PBEsol predicts that hexagonal titanium zinc antimonide Ti6ZnSb2 [P-62m] has a room-temperature resistivity of 47.8 μΩ-cm.
HSE06 predicts that trigonal ordered Mg0.25Zn0.75Se0.75Te0.25 [P3m1] (under biaxial strain of -1% in the (11-20) plane) has a lowest q = 0 optical phonon frequency ν_opt (minus sign if imaginary) of 39.48 cm-1.
MACE-MPA-0 (machine-learned potential) predicts that tetragonal V2CO [P4/mmm] (remark: not the ground state; without LO-TO splitting) has a highest Γ-point phonon frequency of 447 cm-1.
rev-vdW-DF2 gives zinc-blende magnesium telluride (in the MnTe lattice) (remark: without LO-TO splitting) a highest Γ-point phonon frequency of 264 cm-1. Experiment gives unstrained MgTe (phase not stated) a zone-centre TO phonon of 235 cm⁻¹ (300 K, Raman spectroscopy).
WC gives rhombohedral ordered Sr0.5Ca0.5Br [R-3m] a N(E) within ~0.2 eV of E_F of 0.610 states/eV per atom and an average Fermi velocity of 3.368 10⁵ m/s.
r2SCAN gives tetragonal ordered In0.2Ga0.4Al0.4As [I-4m2] (-3% [110] uniaxial strain) an atomic volume of 23.6 Å³ per atom.
PBEsol gives ScGaCO [P63mc] a θ_D from elastic constants of 675.5 K.
r2SCAN predicts that trigonal rubidium lithium scandium antimonide RbLi2ScSb2 [P-3m1] (remark: doubtful) has a CBM effective mass of 0.26 m₀.
PBEsol predicts that trigonal Ru2NiAl3 intermetallic [P-3m1] (under 2.5 GPa pressure) has a N(E) within ~0.2 eV of E_F of 0.230 states/eV per atom.
TASK predicts that monoclinic Rb2NaRhI4Br2 [C2/m] (remark: doubtful) has a CBM effective mass of 1.20 m₀.
BEEF-vdW gives tetragonal Sc2HfCu intermetallic [P4/mmm] (+0.5% [001] uniaxial strain) a theoretical band gap E_g of 0.00 eV.
PBEsol gives Sc2SbSe [P4/mmm] (on the lattice of In2SbSe) (remark: without LO-TO splitting) a highest Γ-point phonon frequency of 206 cm-1.
HSE06 predicts that rhombohedral ordered Al0.2Sc0.6Ga0.2N [R3m] has a theoretical band gap E_g of 1.49 eV.
AM05 predicts that orthorhombic CrRe3Fe2Al2 intermetallic [Fmmm] (remark: doubtful: it includes the strain energy of another functional's geometry) has a ΔH_f of -0.02 eV atom⁻¹.
r2SCAN predicts that orthorhombic dimanganese nitride (Mn2N) [Pnnm] has a volumetric mass density of 6.876 g/cm³, a nearest-neighbor distance averaged over all atoms of 1.951 Å, an a-axis lattice constant of 4.377 Å, a b lattice parameter of 4.919 Å, a lattice constant c of 2.779 Å and a mean bond length between the Mn site and its 3 nearest neighbours of 1.959 Å. In the lab, Mn2N (phase not stated) shows a density of 6.572 g/cm³ (X-ray density).
HSE06+D3(BJ) predicts that SOF2 [P1] has a lowest q = 0 optical phonon frequency ν_opt (minus sign if imaginary) of 47.97 cm-1.
MACE-MPA-0 (machine-learned potential) predicts that orthorhombic Ta6V2CrCo3 intermetallic [Immm] has an atomic volume of 14.8 Å³ per atom.
HSE06 gives orthorhombic scandium zirconium sulfide Sc2ZrS4 [Cmmm] a ΔH_f of -2.02 eV atom⁻¹.
PBEsol predicts that cubic ordered Mg0.75Hg0.25Se [P-43m] has a m_h* (harmonic average over directions) of 0.351 m₀, a Hill-averaged shear modulus G_H of 14.67 GPa, a Young's modulus (Voigt–Reuss–Hill average) of 39.97 GPa, an elastic stiffness coefficient c11 of 59.47 GPa and an elastic stiffness coefficient c12 of 42.98 GPa.
r2SCAN gives Mn3Pb [P63/mmc] a N(E) within ~0.2 eV of E_F of 0.694 states/eV per atom, a spin polarization around the Fermi energy of -55.27 % and a maximum local spin moment of 4.051 Bohr magnetons.
r2SCAN predicts that monoclinic copper scandium aluminum chloride Cu2ScAlCl8 [C2] has an atomic volume of 25.9 Å³ per atom.
PBEsol predicts that monoclinic InB3P2Sb2 [C2] has a lowest q = 0 optical phonon frequency ν_opt (minus sign if imaginary) of 92.56 cm-1.
r2SCAN gives orthorhombic niobium cobalt nickel silicide NbCoNiSi2 [F222] (remark: doubtful) an atomic volume of 12.7 Å³ per atom.
SevenNet-l3i5 (machine-learned potential) gives rhombohedral titanium platinum nickel germanide Ti2PtNiGe2 [R3m] (-1% [0001] uniaxial strain) an atomic volume of 16.3 Å³ per atom.
AM05 predicts that Mn2C [Pnnm] has a N(E) within ~0.2 eV of E_F of 0.593 states/eV per atom, a spin polarization around the Fermi energy of -21.14 % and a maximum local spin moment of 2.323 Bohr magnetons.
HSE06 gives tetragonal IrPtSn4 intermetallic [P4/mmm] (remark: doubtful) a mixing energy relative to PtSn2 and IrSn2 in the Fm-3m structure of -36.59 meV/atom.
r²SCAN50 gives CdHfO3 [R-3] (+2.4% biaxial strain in the (10-10) plane, other dimensions held) a theoretical minimum direct band gap of 7.697 eV.
HSE06 predicts that GaAl3BAs5 [R3m] (-2.25% biaxial strain in the (0001) plane) has an atomic volume of 20.4 Å³ per atom.
PBEsol predicts that BaCu2SiS3Se [P1] has a m_h* (harmonic average over directions) of 1.286 m₀, a Hill-averaged shear modulus G_H of 20.70 GPa, a Young's modulus (Voigt–Reuss–Hill average) of 53.09 GPa, a Poisson's ratio ν_H in the Hill approximation of 0.283 and a longitudinal sound speed in the polycrystalline material of 3.941 km/s.
AM05+SOC gives Na2Zn2GeSn [P-6m2] (remark: doubtful: it includes the strain energy of another functional's geometry) a ΔH_f of -0.01 eV atom⁻¹.
PBEsol predicts that trigonal MgZn5S3Se3 [P3m1] has a ΔH_f of -0.83 eV atom⁻¹.
r2SCAN predicts that tetragonal MgScZr2 intermetallic [P4mm] has a resistivity–mean free path product in the basal plane of 13.21 10⁻¹⁶ Ω m² and a c-axis resistivity–mean free path product of 44.11 10⁻¹⁶ Ω m².